Computed values

Within r2SCAN meta-GGA, the (311) surface of Ca3Zr2O7 in Cmcm (ending in half a plane of O over 2 Ca, half a plane of O and O, from the bulk band edges) is found to have an ionization potential (IP) of 5.61 eV. The (011) surface of orthorhombic Ca2Ir2In in Immm, No. 71 (top layer a half-occupied layer of In, then CaIr) was studied in r2SCAN meta-GGA, where its surface formation energy equals 1.22 J/m². The (101) surface of tetragonal TiSn2O6 in P4_2/mnm, No. 136 (top layer O, then Ti and, on the other side, top layer O, then SnO) was studied in r2SCAN meta-GGA, where its average surface energy equals 1.53 J/m² and its tensile surface stress averaged over both faces and all in-plane directions equals -0.9 N/m. Antimony substituting for tellurium in trigonal BaGeTeO6 in P312, No. 149 (at the chemical potential limit most favorable to the defect) was studied in r2SCAN with HSE06 band edges (remark: further charges may be stable), where its formation energy with the Fermi level at midgap equals 1.02 eV.